Within LDA, As substituting for Se in LiH2SeI (Pmma) (1 in 8) is found to have a computed largest spacing between adjacent energy levels near the Fermi level of 2.034 eV and a computed energy gap between occupied and unoccupied states of 0.573 eV.